## RuAsSe [P21/c], (001) surface, 8.5 Å film
LDA results
calculated bandgap energy: 0.0 eV

## InAl3P3As [Pm]
HSE06 results
V/N: 22 Å³ per atom

## Nb$_{11}$W [Immm], (001) slab, 14.7-Å-thick slab
HSE06 results
density of states within about 0.2 eV of the Fermi energy: 0.747 states/eV per atom

## Th$_{2}$Ge, thin film exposing the (101) face, ca. 12 Å thick
r2SCAN results
calculated bandgap energy: 0.0 eV

## ScPd$_{4}$Ga$_{2}$Al [R$\bar{3}$m], (10$\bar{1}$0) slab, 3.8-Å-thick slab
rev-vdW-DF2 results
WF: 4.1 eV

## Ta$_{6}$WC$_{7}$ [P$\bar{1}$], neutral V$_{C}$ defect (site 2 of 4), vs. pure elements, 42 atoms/cell
optPBE-vdW results
remark: doubtful: it includes the strain energy of another functional's geometry
formation enthalpy: 0.6 eV

## Si$_{3}$CGe$_{2}$ [Cm], neutral V$_{C}$ defect, 36-atom host supercell
GFN1-xTB (tight binding) results
density of states within about 0.4 eV of the Fermi energy: 0.199 states/eV per atom

## InGaAl10Sb2As10 [Fmm2, no. 42]
r2SCAN results
mixing enthalpy with respect to Pmm2 InAl$_{5}$SbAs$_{5}$ and Pmm2 GaAl$_{5}$SbAs$_{5}$: 0.754 meV per atom

## RbZnP [P-6m2], (11-20) surface, 8.1 Å film
HSE06 results
ionization energy: 3.7 eV

## La$_{2}$Pt$_{4}$AlGe$_{3}$ [P$\bar{4}$m2]
vdW-DF3-opt1 results
density of states within about 0.4 eV of the Fermi energy: 0.557 states/eV per atom

## Sc3IrO6 [R-3], neutral Sc vacancy, 40-atom cell, from the pure elements
HSE06 results
remark: doubtful: it includes the strain energy of another functional's geometry
formation enthalpy: 9.6 eV

## Ag$_{2}$Cu$_{5}$ [R$\bar{3}$m], (11$\bar{2}$0) slab, 5.3-Å-thick slab
r²SCAN+D3(BJ)-ATM results
specific surface energy: 1.6 J m⁻²

## Pt$_{2}$Au [I4/mmm]
PBEsol results
density of states within about 0.2 eV of the Fermi energy: 1.270 states/eV per atom
average electron speed at the Fermi level: 3.627 10⁵ m/s

## Ru$_{6}$Al$_{5}$P [Immm], neutral Al$_{Ru}$ defect (next to 6 Al, 2 P and 6 Ru), 24-atom host supercell
optPBE-vdW results
density of states within about 0.4 eV of the Fermi energy: 0.284 states/eV per atom

## TaAu$_{5}$ [P4/mmm], (110) slab, 8.2-Å-thick slab
r²SCAN+SOC results
calculated bandgap energy: 0.0 eV

## Y$_{6}$GaTe$_{5}$ [C2/m]
LDA results
remark: doubtful: it includes the strain energy of another functional's geometry
formation enthalpy: -1.4 eV per atom